Computed values

When a surface Al atom (bonded to 2 F and 2 O, and to C of the adsorbate; 1.0 Å below the adsorbate-free surface's top heavy atom) beside intact adsorbed InMe3 on amorphous Al2O3 surface at a coverage of 7.2 F atoms per nm² (coverage 0.90 per nm²) is calculated with PBEsol ΔSCF on r2SCAN+rVV10 geometries (remark: its lab check passed, but had no case like this; one small patch, and a learned potential made the glass; the surface is metastable, as it has a lower form; at best metastable, as a reacted form is lower; a bond of the surface opens), the binding energy offset of the aluminum 2p3/2 photoemission peak from the substrate's own peak is -0.18 eV.